First-principles data

r²SCAN gives Zr7W6O30 in P3, trigonal a formation energy per atom of -2.86 eV/atom.
SevenNet-0 (machine-learned potential) gives La2Ag3Au in Pmm2, orthorhombic a formation energy per atom of -0.45 eV/atom.
MACE-MPA-0 (machine-learned potential) predicts that Co2Zn2AlSn in Amm2, orthorhombic has a formation energy per atom of -0.14 eV/atom.
MACE-MPA-0 (machine-learned potential) gives SnGe3SSe3 in I4mm, tetragonal a formation energy per atom of -0.25 eV/atom.
HSE gives Ga4NP2Sb in P3m1, trigonal (remark: doubtful: it includes the strain energy of another functional's geometry) a formation energy per atom of -0.14 eV/atom.
HSE gives Mg2SnTe4 in I-42m, tetragonal a formation energy per atom of -0.64 eV/atom.
DFT-LDA predicts that Ba2BiTaO6 in R-3 has a formation energy per atom of -2.87 eV/atom.
TM gives ScAuGa in Imm2, orthorhombic (remark: doubtful: it includes the strain energy of another functional's geometry) a formation energy per atom of -0.73 eV/atom.
PET-MAD-S 1.6+D3(BJ) (machine-learned potential) gives WMoAs2Br2 in P3m1, trigonal a formation energy per atom of -0.27 eV/atom.
PET-OMat-S (machine-learned potential) predicts that CuAlTe2 in P42/m, tetragonal has a formation energy per atom of -0.23 eV/atom.
RPA@r²SCAN predicts that TaRuCo in P63/mmc, hexagonal has a formation energy per atom of -0.24 eV/atom.
HSE gives Zn4GeTeSe4 in I4/m, tetragonal (remark: doubtful: it includes the strain energy of another functional's geometry) a formation energy per atom of -0.41 eV/atom.